DFT results

Task: estimate the DFT-PBEsol result for HfSiN2O [Cc].
Answer: calculated E_g 3.8 eV

Task: estimate the HSE06@PBE result for Ca2NH [P-3m1, no. 164].
Answer: calculated E_g 2.7 eV

Task: estimate the PET-OMat-S (machine-learned potential) result for Ba3B2As4 [P212121, no. 19] (at 8 GPa).
Answer: V/N 26 Å^3/atom

Task: estimate the DFT-PBE result for BaLaGaO4 [I4mm] (-3% uniaxial strain along [001]) (remark: without LO-TO splitting).
Answer: ω_max(Γ) 530 1/cm

Q: What does DFT (r2SCAN) give for TiBi2PbO6 [R3, no. 146] (remark: doubtful)?
A: The electron effective mass is 0.82 m_0.

Task: estimate the DFT-PBEsol result for GeSc2Se2Te2 [Imm2, no. 44] (+1% uniaxial strain along [010]).
Answer: unit cell dimension a 5.589 Å, b-axis length 5.747 Å, c 11.12 Å, crystal density 5.356 g/cm3, mean distance to the closest neighbouring atom 2.698 Å and shortest Sc–neighbor distance in the first coordination shell 2.604 Å

Q: What does hybrid DFT (HSE06) give for ordered PbHf0.5Zr0.5O3 [P4/mmm, no. 123]?
A: The calculated E_g is 3.5 eV.

Task: estimate the EAM (force field) result for Mo2W [Fmmm, no. 69].
Answer: V/N 16 Å^3/atom

Task: estimate the HSE06@PBE result for CdHg2Te3 [C2, no. 5].
Answer: calculated E_g 1.2 eV

Q: What does AM05 give for Al10MoNi [P312, no. 149]?
A: The electronic DOS in a window of about ±0.4 eV centered on the Fermi energy is 0.489 states/eV per atom.

Task: estimate the PBE+D3(BJ) result for CuP2SbSe6 [C2].
Answer: calculated E_g 0.7 eV

Q: What does SevenNet-l3i5 (machine-learned potential) give for WMoO6 [P4/mmm]?
A: The Hill shear modulus is 110.3 GPa, the E_Hill is 280.6 GPa, the elastic stiffness c11 is 553.5 GPa, the elastic stiffness c12 is 34.20 GPa, the elastic stiffness c13 is 33.10 GPa and the elastic stiffness c33 is 541.6 GPa.

Q: What does DFT-PBE give for VSSe [P-6m2] (+2% biaxial strain in the (0001) plane)?
A: The calculated E_g is 0.0 eV.

Q: What does DFT-PBE give for VNBr [Cmmm, no. 65]?
A: The electronic DOS in a window of about ±0.2 eV centered on the Fermi energy is 0.418 states/eV per atom, the spin polarisation in the vicinity of the Fermi level is 66.49 % and the maximum local spin moment is 1.024 Bohr magnetons.

Q: What does GLLB-SC give for hexagonal GeSb4Te7 [P-3m1, no. 164] (+0.5% uniaxial strain along [0001])?
A: The calculated E_g is 0.4 eV.
Experiment gives GeSb4Te7 (amorphous) an optical gap of 0.5 eV (film, optical transmission).

Task: estimate the MS2 result for RuZrSr2O6 [P4/mcc, no. 124] (remark: doubtful: it includes the strain energy of another functional's geometry).
Answer: formation energy per atom -2.7 eV/atom

Task: estimate the DFT (r2SCAN) result for Ge2ZrSiO6 [Pmm2, no. 25].
Answer: V/N 12 Å^3/atom

Q: What does DFT-PBE give for hexagonal BiK3 [P63/mmc, no. 194] (on the lattice of K3Sb) (remark: without LO-TO splitting)?
A: The ω_max(Γ) is 131 1/cm.

Task: estimate the DFT-PBEsol result for ordered Sn0.125Ge0.125Si0.75 [Pm, no. 6] (+0.75% uniaxial strain along [010]).
Answer: unit cell dimension a 6.829 Å, b-axis length 3.989 Å, c 6.842 Å, crystal density 3.397 g/cm3, mean distance to the closest neighbouring atom 2.383 Å and shortest Ge–neighbor distance in the first coordination shell 2.408 Å

Task: estimate the rev-vdW-DF2 result for HfSSe [P-3m1, no. 164] (at 2 GPa).
Answer: V/N 22 Å^3/atom

Task: estimate the DFT-PBEsol result for a two-dimensional (2D) nanosheet of CuO.
Answer: mean distance to the closest neighbouring atom 1.931 Å, geometric thickness (center to center of the outermost atoms) 2.834 Å, unit cell dimension a 2.730 Å and mean bond length between the Cu site and its 3 nearest neighbours 1.931 Å

Task: estimate the DFT (r2SCAN) result for NbZrPbSrO6 [P4mm, no. 99] (at 5 GPa).
Answer: unit cell dimension a 4.059 Å, c 8.172 Å, crystal density 7.090 g/cm3, mean distance to the closest neighbouring atom 2.166 Å and mean bond length between the Sr site and its 12 nearest neighbours 2.841 Å

Q: What does DFT-PBEsol give for ordered GaP0.25As0.75 [Amm2, no. 38] (+1.5% biaxial strain in the (001) plane)?
A: The V/N is 22 Å^3/atom.

Task: estimate the PET-OMat-S (machine-learned potential) result for ordered Sc0.4In0.2Al0.4N [R-3m, no. 166].
Answer: V/N 11 Å^3/atom